Computed values

[PBEsol] Al6PSb5 in P3m1: bulk modulus = 57 GPa
[PBEsol] triclinic ordered Ga₂Te₁.₅Se₁.₅ in P1, triclinic: frequency of the lowest Γ-point optical mode (negative values denote imaginary frequencies) = 42.24 cm⁻¹
[QSGW] GaAlN2 in P-4m2, +1.6% biaxial strain in the (001) plane (remark: doubtful: the differences between the cells may be largely numerical noise or rounding): computed band gap = 4.82 eV
[PBEsol] tetragonal ordered SnS₀.₈Se₀.₂ in I4/mmm, tetragonal: atomic volume = 24.1 Å³/atom
[RPA@r2SCAN] RbNCO in R3m: formation enthalpy = -1.03 eV atom⁻¹
[BEEF-vdW] tetragonal CuHfSc₂ in P4/mmm, tetragonal, under uniaxial strain of +1% in the [001] direction: atomic volume = 20.3 Å³/atom
[r2SCAN+D4] MgCdZn2O4 in P-42m: average electron effective mass = 0.22 m₀
[r2SCAN] orthorhombic SnIn₂TeO₈ in Cmmm, orthorhombic: frequency of the lowest Γ-point optical mode (negative values denote imaginary frequencies) = 95.85 cm⁻¹